Computed values

With r2SCAN+rVV10, we obtain for monoclinic La₄Sb₂AsN₂ (space group #12) an interband part of Im ε(ω) at a photon energy of 0.5 eV of 4.6, an interband part of Im ε(ω) at a photon energy of 0.75 eV of 3.0, an interband part of Im ε(ω) at a photon energy of 1 eV of 3.9, an interband part of Im ε(ω) at a photon energy of 1.25 eV of 4.3, an interband part of Im ε(ω) at a photon energy of 1.5 eV of 4.2 and an interband part of Im ε(ω) at a photon energy of 2 eV of 3.9.
Calculations on Y2Rh5SiB2 (space group P4/mbm) with r²SCAN yield a mean Y Bader volume of 12.6 Å3, a mean Rh Bader volume of 16.6 Å3, a mean Si Bader volume of 14.0 Å3 and a mean B Bader volume of 8.2 Å3.
Calculations on trigonal Ca₂CuZn₆ (space group #164) with r²SCAN yield a magnitude of the Cu quadrupole coupling constant of 1.01 MHz, a highest NQR transition frequency for Cu of 0.503 MHz, a V_zz at the Zn nucleus of -1.56 ×10²¹ V/m², a quadrupole asymmetry parameter for zinc of 0.72, a magnitude of the Zn quadrupole coupling constant of 4.60 MHz and a highest NQR transition frequency for Zn of 1.28 MHz.
With r2SCAN+rVV10, we obtain for Cs5SbSe4Cl2 (space group Amm2) a V_zz at the Sb nucleus of 3.11 ×10²¹ V/m², a quadrupole asymmetry parameter for antimony of 0.62, a magnitude of the Sb quadrupole coupling constant of 40.8 MHz, a highest NQR transition frequency for Sb of 11.5 MHz, a V_zz at the Cl nucleus of -1.09 ×10²¹ V/m² and a quadrupole asymmetry parameter for chlorine of 0.55.
With r²SCAN, we obtain for tetragonal HfZnAl₂ (space group #123) an elastic modulus c11 of 228 GPa, an elastic modulus c12 of 65.3 GPa, an elastic modulus c13 of 58.5 GPa, an elastic modulus c33 of 225 GPa, an elastic modulus c44 of 86.6 GPa and an elastic modulus c66 of 95.1 GPa.
With r²SCAN, we obtain for tetragonal ScRu₂Sn (space group #123) a N_3d(E_F) of Sc in states/(eV·Sc atom) of 0.21, a N_4d(E_F) of Ru in states/(eV·Ru atom) of 0.61, a N_5s(E_F) of Sn in states/(eV·Sn atom) of 0.008 and a N_5p(E_F) of Sn in states/(eV·Sn atom) of 0.16.
Calculations on CsPbAs (space group R3m) with r2SCAN+rVV10 yield an electron density-of-states effective mass of 0.50 m_e, an effective DOS N_c (T = 300 K) of 9e+18 cm^-3, an E_CB2 − E_CB1 of 1.42 eV, a hole mass of 0.44 m_e, a hole DOS effective mass of 1.5 m_e and a valence band effective density of states N_v at 300 K of 4.6e+19 cm^-3.
Calculations on triclinic Tl₄Ta₂Se₁₁ (space group #2) with r2SCAN+rVV10 yield a ⟨q_Bader⟩(Tl) of 0.59 e, a ⟨q_Bader⟩(Ta) of 1.86 e and a ⟨q_Bader⟩(Se) of -0.55 e.
With r²SCAN, we obtain for RbSc(SeO3)2 (space group P63mc) an electron density-of-states effective mass of 4.0 m_e, an effective DOS N_c (T = 300 K) of 2e+20 cm^-3, an E_CB2 − E_CB1 of 0.00 eV, a hole mass of 3.3 m_e, a hole DOS effective mass of 6.2 m_e and a valence band effective density of states N_v at 300 K of 3.9e+20 cm^-3.
With r2SCAN+SOC, we obtain for triclinic C₁₂H₁₄Br₂N₂O₄Zn (space group #2) a spin-splitting energy ΔE (VB) of 0.00 meV, a linear spin-splitting coefficient for holes of 0.00 eV Å, a spin splitting of the conduction band of 0.00 meV and a k-linear conduction-band spin-splitting coefficient of 0.00 eV Å.
With r2SCAN+rVV10, we obtain for tetragonal Sr₄GeAs₄ (space group #137) a closest Ge–As contact distance of 2.46 Å and a closest Sr–Ge contact distance of 3.15 Å.
With r2SCAN+rVV10, we obtain for monoclinic TaMo₂Te₆ (space group #12) a volume scaling exponent of the magnetic moment of 3.13 and a bulk modulus of 27.5 GPa.
Calculations on rhombohedral Bi₂NiGeO₆ (space group #146) with r2SCAN+U shifted to the HSE06 gap yield a long-wavelength index of refraction of 2.32, an electronic dielectric constant of 5.41, a n(589 nm) of 2.40, a long-wavelength refractive-index anisotropy of 0.045, a 589 nm birefringence of 0.055 and a reciprocal dispersive power of 23.
Calculations on monoclinic Y₃Cu₄Au₂ (space group #12) with r²SCAN yield an interband part of Im ε(ω) at a photon energy of 0.5 eV of 81, an interband part of Im ε(ω) at a photon energy of 0.75 eV of 55, an interband part of Im ε(ω) at a photon energy of 1 eV of 41, an interband part of Im ε(ω) at a photon energy of 1.25 eV of 25, an interband part of Im ε(ω) at a photon energy of 1.5 eV of 19 and an interband part of Im ε(ω) at a photon energy of 2 eV of 8.3.
With HSE06, we obtain for orthorhombic PbYCuS₃ (space group #62) a theoretical E_gap of 2.5 eV.
With r2SCAN+rVV10, we obtain for trigonal Zn₂MnTe₃ (space group #156) an elastic modulus c11 of 77.7 GPa, an elastic modulus c12 of 33.6 GPa, an elastic modulus c13 of 31.6 GPa, an elastic modulus c33 of 87.6 GPa, an elastic modulus c44 of 16.1 GPa and an elastic modulus c14 of -6.0 GPa.